Simulation summary

hybrid DFT (HSE06) predicts that Zr2MoC2N (No. 164) (remark: doubtful: it includes the strain energy of another functional's geometry) has a heat of formation of -0.97 eV atom⁻¹. DFT (PBEsol) predicts that BeCd2Se3 (P3m1) has a hole effective mass (harmonic mean over directions) of 0.262 m0, a GH of 18.69 GPa, a VRH-averaged elastic modulus E of 50.46 GPa, an elastic stiffness c11 of 76.11 GPa and an elastic stiffness c12 of 39.71 GPa. BEEF-vdW predicts that AgCu5 (P4/mmm) (at 20 GPa) has a lowest zone-center optical phonon frequency (negative if imaginary) of 93.47 cm^-1. MACE-MPA-0 (machine-learned potential) gives V4AuGa (No. 65) a GH of 51.33 GPa, a VRH-averaged elastic modulus E of 137.3 GPa, a VRH Poisson's ratio of 0.338, a polycrystalline longitudinal elastic wave velocity vl of 4.845 km/s, a polycrystalline transverse sound velocity of 2.399 km/s and a Debye characteristic temperature from elastic data of 328.0 K. vdW-DF3-opt2 predicts that WMoSe3Te (P3m1) has an average volume per atom of 21.6 Å³ per atom. r2SCAN+SOC predicts that MnP-type WP (Pnma) (+1% uniaxial strain along [100]) has a density of states within about 0.2 eV of the Fermi energy of 0.380 states/eV per atom, a strain energy of 1.061 meV per atom and a uniaxial stress (+ tensile, − compressive) of 2.310 GPa. DFT (PBEsol) gives TiPtCu2 (P4/mmm) a heat of formation of -0.29 eV atom⁻¹. DFT (PBEsol) gives Sc2BiSbO8 (No. 71) a heat of formation of -2.20 eV atom⁻¹. vdW-DF3-opt2 predicts that Ag3AuS2 (No. 155) has a heat of formation of -0.06 eV atom⁻¹. DFT (LDA) gives Cs2SrPb2Se4 (No. 12) a heat of formation of -1.20 eV atom⁻¹. DFT (r2SCAN) predicts that LaZnSi (No. 194) has an elastic stiffness c33 of 129.7 GPa, an elastic stiffness c44 of 61.20 GPa, a VRH Poisson's ratio of 0.194, a polycrystalline longitudinal elastic wave velocity vl of 5.369 km/s, a polycrystalline transverse sound velocity of 3.308 km/s and a Debye characteristic temperature from elastic data of 384.7 K. r2SCANh gives ordered Mg0.8Zn0.2O (No. 166) (+1.6% biaxial strain in (0001), no Poisson relaxation) a calculated bandgap energy of 4.94 eV. GAM predicts that NiPtCu8 (No. 83) has a calculated bandgap energy of 0.00 eV. HSEsol predicts that BaSrTlTaO6 (No. 216) has an average electron effective mass of 0.37 m0. rMS-RPBEl gives ordered In0.8Ga0.2As0.2Sb0.8 (No. 160) a heat of formation of -0.12 eV atom⁻¹. rVV10 predicts that InGa2TeSe2 (P3m1) has a GH of 15.50 GPa, a VRH-averaged elastic modulus E of 39.40 GPa, an elastic stiffness c11 of 68.92 GPa, an elastic stiffness c12 of 20.33 GPa, an elastic stiffness c13 of 14.15 GPa and an elastic stiffness c33 of 36.98 GPa.